We ran r2SCAN+rVV10 on the reaction Si-O + H2O → Si-OH + H-O of one molecule with one Si-O bond in Si₄₀O₇₀ model of amorphous SiOₓ with x = 1.75 (mean over 3 typical bonds) (remark: this method missed its lab check on reaction energies; the glass is a bond-switching model) and found that its net reaction energy E_rxn (reference: molecule in vacuum and empty glass matrix, negative values favorable) is 0.58 eV.

We ran r2SCAN+rVV10 on the reaction GeH4 → GeH3* + H* (dissociative adsorption) on uncovered Rh(111) surface (0.99 nm² cell) (remark: this method missed its lab check on barriers; no saddle was found; r2SCAN+rVV10's magnetism here may be an artefact) and found that its activation energy from the start of the reaction path is 0.00 eV.

When strontium-doped HfO₂ in the polar Pca2_1 phase, Sr on 3.12% of cation sites with compensating V_O on 1.56% of O sites ((111) film at 0% biaxial strain, one quasi-random Hf31SrO63 cell, uniform polarization reversal with the polar and spacer layers swapping roles) is calculated with r2SCAN (remark: not checked against measurements), the ΔE(reversed − initial), same dopant site occupancy is 20.5 meV per formula unit and the spontaneous polarization Ps (half the switched charge along c) is 47.8 μC/cm2.

We ran r2SCAN with HSE06 band edges + a polaron self-interaction correction on a W-for-Sr substitution (W_Sr) in cubic O₃SrTi (in the growth that favours it most, with chemical potentials relative to the elements of 0 eV for W and -3.9 eV for Sr) (remark: not checked against measurements) and found that its E_f(q = +3, EF = E_VBM) is -6.29 eV.

When gaseous TiF3Cl⁻ (doublet, anion of: chlorotrifluorotitanium) is calculated with ωB97X-D3(BJ), the shortest central atom–ligand distance d(Ti–F) is 1.843 angstrom, the maximum centre-to-ligand Ti–F distance is 1.859 angstrom, the Ti–Cl distance is 2.345 angstrom, the smallest chlorine–titanium–fluorine angle is 105 deg, the widest Cl–Ti–F angle is 116 deg and the F-Ti-F bond angle (min.) is 104 deg.

We ran PBEsol on Cl_Sc substitution at the Σ5 (210)[001] STGB in Cu3Au-type Al₃Sc (0.89 solute atoms per nm²) (remark: not checked against measurements) and found that its minimum E_seg with respect to an equivalent bulk Al₃Sc site (negative if bound) is -0.99 eV.

We ran PBEsol on yttrium-doped HfO₂ in the polar Pca2_1 phase, Y on 6.25% of cation sites with compensating V_O on 1.56% of O sites ((001) film at +3% biaxial strain, one quasi-random Hf30Y2O63 cell, single domain, axis 1 the long one and 3 along the polarization as counted from fluorite) (remark: not checked against measurements) and found that its piezoelectric charge constant d33,f of a clamped film, perpendicular to the film plane is -8.61 pm/V.

When Cl substituting for Cu at the coincidence interface of Al-terminated θ-CuAl2(001) with Ti(0001) (one solute atom per 1.08 nm², matched at 3:15 surface cells, rotated by 15°, Ti strained by 0.1% and -3.6%) is calculated with r2SCAN (remark: not checked against measurements; an idealized interface, with no sites tried inside the Ti; the partner has distorted; the host has moments that may be an artifact; the interface was relaxed in a higher electronic state; the solute relaxes over 1 Å off that site), the min E_seg vs. substitutional solute in bulk CuAl₂ (E_seg < 0: segregation favored) is -2.42 eV.

We ran rev-vdW-DF2 on an adlayer of dmap on Ni/Si-terminated NiSi(111) (1.54 nm² cell, dmap: 1-dimethylamino-2-propoxide) (remark: not checked against measurements) and found that its average formation energy per adsorbate at a coverage of 0.6 nm⁻², relative to gas-phase CH₄, H₂O, NH₃ and H₂ is 2.42 eV, its average formation energy per adsorbate at a coverage of 1.3 nm⁻², relative to gas-phase CH₄, H₂O, NH₃ and H₂ is 2.53 eV, its average formation energy per adsorbate at a coverage of 1.9 nm⁻², relative to gas-phase CH₄, H₂O, NH₃ and H₂ is 2.62 eV, its average formation energy per adsorbate at a coverage of 2.6 nm⁻², relative to gas-phase CH₄, H₂O, NH₃ and H₂ is 2.62 eV and its average formation energy per adsorbate at a coverage of 3.9 nm⁻², relative to gas-phase CH₄, H₂O, NH₃ and H₂ is 3.17 eV.

We ran r2SCAN+rVV10//rev-vdW-DF2 on the reaction Co(tmeda)* → Co* + tmeda* on Si-terminated CoSi2(111) precovered with 2.7 Co per nm² (1.12 nm² cell, tmeda: tetramethylethylenediamine) (remark: the same calculation in rev-vdW-DF2 missed its lab check on clean surfaces' barriers; may include the slab's own magnetism; the barrier may be far too high, as the path may not begin at the reactant's lowest pose) and found that its activation energy from the adsorbed reactant is 1.49 eV and its reverse activation barrier from the separately adsorbed products is 1.47 eV.

When the P–vacancy complex (P_Si–V_Si) in cubic NiSi₂ (No. 225) (in the lowest form on its migration path) is calculated with RPBE (remark: not checked against measurements), the minimum principal component of the elastic dipole tensor (positive = expansive) is -8.4 eV, the P2, elastic dipole tensor eigenvalue with P1 ≤ P2 ≤ P3 (positive for expansion) is -8.0 eV and the largest eigenvalue of the defect force-dipole tensor (positive when the defect expands the lattice) is -6.4 eV.

We ran PBE0-D3(BJ) on the gas-phase reaction SiCl3OH → SiCl3O + H (remark: not checked against measurements) and found that its enthalpy of reaction at 298 K is 496.3 kJ/mol and its ΔS_rxn (298 K, 1 bar) is 115 J/(mol K).

We ran LAK + a wind-force scattering model on the jump of one host Cu atom into a neighboring Cu vacancy in CuAl2 (I4/mcm) (2.4 Å jump with fractional vector 0, 0, -0.5) (remark: the same calculation in r2SCAN missed its lab check) and found that its wind effective valence times resistivity, K, with the current parallel to the atomic jump (negative sign for a wind force along the electron flow) is -159 uOhm cm.

When a Ga atom (bonded to 5 O; 3.70 Å from the defect) at an O vacancy holding one H (charge +1; as H on metal; the missing O was bonded to 1 In and 3 Zn; nearest metals Zn at 2.0 Å, Zn at 2.1 Å, Zn at 2.4 Å, In at 2.5 Å and In at 3.0 Å) in amorphous In-Ga-Zn-O (In:Ga:Zn = 3:1:1) is calculated with LAK on r2SCAN geometries (remark: such values missed their lab check; a learned potential made the glass), the ⁷¹Ga QCC (C_Q) is 15.0 MHz.

When the Rh adatom on RhSi(100) (B20 structure, Rh/Si termination) (ideal cut, lowest-energy termination) is calculated with r2SCAN + transition-state theory with r2SCAN vibrations (remark: this method missed its lab check on pure metals' adatoms; a lower path may exist), the log₁₀[D/(cm² s⁻¹)] of the defect itself at 300 °C in the faster of two perpendicular surface directions is -10.3, the log₁₀(δD_s in cm³/s) at 100 °C (faster of two orthogonal surface directions, stoichiometric crystal) is -39.5, the log₁₀(δD_s in cm³/s) at 300 °C (faster of two orthogonal surface directions, stoichiometric crystal) is -28.9 and the log₁₀(δD_s in cm³/s) at 400 °C (faster of two orthogonal surface directions, stoichiometric crystal) is -26.0.

We ran a collision-limit estimate on PBE0-D3(BJ) on the gas-phase reaction [Ti(OEt)4]2 → 2 Ti(OEt)4 (remark: not checked against measurements; at the collision or kT/h limit) and found that its upper limit of log10 k∞ (k∞ in s⁻¹) at 300 °C is 13.1 and its upper limit of log10 k∞ (k∞ in s⁻¹) at 400 °C is 13.1.